Simulation summary

tetragonal TaInYKO6 [P4mm] by MACE-MPA-0+D3(BJ) (machine-learned potential) (remark: without LO-TO splitting) -> highest optical phonon frequency at Γ 781 cm-1
tetragonal ScH2F [P4/mmm] by PET-MAD-S 1.6 (machine-learned potential) (remark: without LO-TO splitting) -> highest optical phonon frequency at Γ 1396 cm-1
TaS2, sheet by PBE (remark: without LO-TO splitting) -> highest optical phonon frequency at Γ 385 cm-1
cubic ordered Sn0.5Si0.5 [F-43m], -4.5% biaxial strain in (111), no Poisson relaxation by PET-MAD-S 1.6+D3(BJ) (machine-learned potential) (remark: without LO-TO splitting) -> highest optical phonon frequency at Γ 388 cm-1